Calculated properties

DFT-PBEsol predicts that Ti3C2Sn MAX phase has a volume per atom of 13 Å^3/atom.
rVV10 gives Ag2Ga2S3Te [P3m1, no. 156] (at 1 GPa) a volume per atom of 24 Å^3/atom.
r²SCAN+D4 predicts that La2InCuSi2 [P-6m2] has a volume per atom of 23 Å^3/atom.
DFT (LDA) gives CaMg5N4 (calcium magnesium nitride) [C2, no. 5] a volume per atom of 13 Å^3/atom.